DFT results

* tetragonal As₂BiO₈Y (No. 119): r2SCAN meta-GGA optical dielectric constant 3.87, ionic contribution to the dielectric constant 12.5, RI 1.97, birefringence 0.113, reflectivity below the band gap 0.106, electronic part of the polarisability (αel) 19.1 Å³ per formula unit
* monoclinic BCl₂H₄KZn (No. 11): HSE06 hybrid DFT optical dielectric constant 2.43, RI 1.56, birefringence 0.034, reflectivity below the band gap 0.048, electronic part of the polarisability (αel) 12.0 Å³ per formula unit
* orthorhombic O₆V₂Zn (No. 60): r2SCAN meta-GGA optical dielectric constant 6.56, ionic contribution to the dielectric constant 20.0, RI 2.56, birefringence 0.230, reflectivity below the band gap 0.192, electronic part of the polarisability (αel) 14.0 Å³ per formula unit
* rhombohedral Ba₃Mn₂O₈ (No. 166): PBEsol+U optical dielectric constant 4.48, RI 2.12, birefringence 0.007, reflectivity below the band gap 0.128, electronic part of the polarisability (αel) 25.3 Å³ per formula unit, highest polar LO phonon frequency 876 cm^-1
* Ba2SeO5 (I4mm): r2SCAN meta-GGA optical dielectric constant 3.18, ionic contribution to the dielectric constant 7.23, RI 1.78, birefringence 0.056, reflectivity below the band gap 0.079, electronic part of the polarisability (αel) 13.8 Å³ per formula unit
* orthorhombic O₄SrTlV (No. 19): r2SCAN meta-GGA optical dielectric constant 4.18, ionic contribution to the dielectric constant 12.1, RI 2.05, birefringence 0.069, reflectivity below the band gap 0.118, electronic part of the polarisability (αel) 13.7 Å³ per formula unit
* trigonal F₂O₆P₂Sn (No. 147): r²SCAN and r²SCAN+rVV10 optical dielectric constant 2.44, ionic contribution to the dielectric constant 2.39, RI 1.56, birefringence 0.085, reflectivity below the band gap 0.048, electronic part of the polarisability (αel) 11.2 Å³ per formula unit
* In3Ga2F9 (R-3c): HSE06 hybrid DFT optical dielectric constant 3.03, RI 1.74, birefringence 0.040, reflectivity below the band gap 0.073, electronic part of the polarisability (αel) 22.2 Å³ per formula unit
* SmMoO4Cl (C2/m): HSE06 hybrid DFT optical dielectric constant 3.30, RI 1.82, birefringence 0.109, reflectivity below the band gap 0.084, electronic part of the polarisability (αel) 13.1 Å³ per formula unit
* tetragonal Al₂SeSi (No. 122): HSE06 hybrid DFT optical dielectric constant 8.71, RI 2.95, birefringence 0.046, reflectivity below the band gap 0.244, electronic part of the polarisability (αel) 16.1 Å³ per formula unit
* rhombohedral InNaS₂ (No. 166): r2SCAN meta-GGA optical dielectric constant 5.34, ionic contribution to the dielectric constant 8.42, RI 2.31, birefringence 0.323, reflectivity below the band gap 0.157, electronic part of the polarisability (αel) 11.9 Å³ per formula unit
* rhombohedral F₆TiZn (No. 148): r2SCAN meta-GGA optical dielectric constant 2.54, ionic contribution to the dielectric constant 6.06, RI 1.59, birefringence 0.015, reflectivity below the band gap 0.052, electronic part of the polarisability (αel) 8.38 Å³ per formula unit
* triclinic (UO₂)₂(C₂O₄)(OH)₂·2H₂O (No. 2): HSE06 hybrid DFT optical dielectric constant 2.77, RI 1.66, birefringence 0.160, reflectivity below the band gap 0.062, electronic part of the polarisability (αel) 22.3 Å³ per formula unit
* monoclinic ClHg₂P₃ (No. 15): r2SCAN meta-GGA optical dielectric constant 9.89, ionic contribution to the dielectric constant 8.76, RI 3.14, birefringence 0.241, reflectivity below the band gap 0.268, electronic part of the polarisability (αel) 23.9 Å³ per formula unit
* rhombohedral FeNi₂O₆Ta (No. 146): r²SCAN+U and HSE06 optical dielectric constant 5.01, ionic contribution to the dielectric constant 13.8, RI 2.24, birefringence 0.059, reflectivity below the band gap 0.146, electronic part of the polarisability (αel) 14.3 Å³ per formula unit
* rhombohedral BiSiTe₃ (No. 148): r²SCAN and r²SCAN+rVV10 optical dielectric constant 13.1, ionic contribution to the dielectric constant 11.9, RI 3.62, birefringence 0.864, reflectivity below the band gap 0.322, electronic part of the polarisability (αel) 32.2 Å³ per formula unit